Computed values

Crystal & Space group & Case & Method & Remark & Result \\
\hline
W$_2$GeSi$_3$(001) slab & Pmma, #51 & - & r²SCAN & - & WF 4.40 eV \\
WC-type molybdenum monocarbide & - & - & r²SCAN & - & shear modulus of elasticity 254.1 GPa; tensile modulus 618 GPa \\
Sc$_2$GeSe$_5$ & P$\bar{1}$, #2 & - & r²SCAN & - & net magnetization 0.00 Bohr magnetons per atom \\
NaBaAs & P63/mmc & (10-11) surface & r²SCAN & perhaps lowered by a distortion & surface energy per unit area 0.47 J/m² \\
NaTcO(AsO$_4$) & C2/c, #15 & - & HSE & - & largest site-resolved magnetic moment 1.51 Bohr magnetons; magnetic polarization J 0.00 T; energy change from FM to the most stable non-FM ordering -206 meV per magnetic atom \\
Co2HfSnO6 & R3 & - & r2SCAN+U+rVV10 & - & largest site-resolved magnetic moment 2.57 Bohr magnetons; magnetic polarization J 0.00 T; energy change from FM to the most stable non-FM ordering -15 meV per magnetic atom \\
NiAs-type RhBi & P6$_3$/mmc, #194 & double counting: fixed, kelvin: 600 & PBEsol+DMFT at 600 K with a fixed double counting & - & smaller of the magnetic-ion shares of the valence and conduction band edge states in DMFT, taken as 0 when no gap exists or a wide band sets it 0.00 % \\
BaIn$_2$RuO$_6$ & R3, #146 & - & r²SCAN & - & E$_{form}$ -1.88 eV per atom \\